Computed values

MoSi2 (space group I4/mmm), cleavage through a sheet of Ge on Si sites in the (001) plane, C11b structure, 2.44 Ge per nm² or 1 per 4 primitive cells of the plane, neutral cell, cut between atomic planes 1.33 Å apart, with Si outermost on both sides by PBEsol on rescaled r2SCAN geometries (remark: not checked against measurements) -> change in the rigid work of separation per Ge atom (from the pure crystal's) -0.73 eV, peak traction (in rigid separation, estimated at r2SCAN's peak opening) 34.1 GPa, relative change in the peak traction (from the pure crystal's, estimated at r2SCAN's peak opening) -4.7 %